We ran a mean-field microkinetic model on r2SCAN+rVV10//rev-vdW-DF2 (worse than guessing on published processes) on thermal ALD of Ni2Si on Ni-terminated δ-Ni2Si(100) (axes b < a < c) from Ni(PF3)4, then SiCl4, then H2 (doses: 10 Pa for 2 s then 100 Pa for 10 s then 100 Pa for 10 s, with 5 s purges) (remark: this model missed its lab check; growth from the precursor alone may be false; unlimited, CVD-like growth from an endless supply of gas, off the film's composition, with solid Ni12P5 favoured; not yet steady) and found that its net areal density of Ni atoms added per cycle at 200 °C is 2.2 atoms/nm² and its net areal density of Si atoms added per cycle at 200 °C is 0.57 atoms/nm².
When thermal (plasma-free) ALD of Ni on Ni(111), NiCl2 + HCHO chemistry (doses: 10 Pa for 2 s then 100 Pa for 10 s, with 5 s purges) is calculated with a mean-field microkinetic model on r2SCAN+rVV10//rev-vdW-DF2 (worse than guessing on published processes) (remark: this model missed its lab check; growth may be false or begin too cold, as the functionals may put it too far downhill; saturation is unsure, as dense layers rebuild the surface; self-limited growth), the net areal density of Ni atoms added per cycle at 300 °C is 0.66 atoms/nm².
We ran a mean-field microkinetic model on rev-vdW-DF2 (worse than guessing on published processes) on thermal ALD of NiSi on Ni/Si-terminated NiSi(010) (axes b < a < c) from Ni(tmeda)Cl2, then Si2Cl6, then H2 (doses: 10 Pa for 2 s then 100 Pa for 10 s then 100 Pa for 10 s, with 5 s purges, tmeda: tetramethylethylenediamine) (remark: this model missed its lab check; growth from the precursor alone may be false; the model has no sink for the precursor's carbon, so any that stays limits growth; saturation is unsure, as dense layers rebuild the surface; self-limited growth, off the film's composition; the amount may depend on the film's assumed reach) and found that its net areal density of Ni atoms added per cycle at 300 °C is 4.5 atoms/nm², its net areal density of Si atoms added per cycle at 300 °C is 2.2 atoms/nm², its net areal density of Ni atoms added per cycle at 400 °C is 8.7 atoms/nm² and its net areal density of Si atoms added per cycle at 400 °C is 4.4 atoms/nm².